YHfGe (P4/nmm) / optB88-vdW / calculated band-gap energy 0.00 eV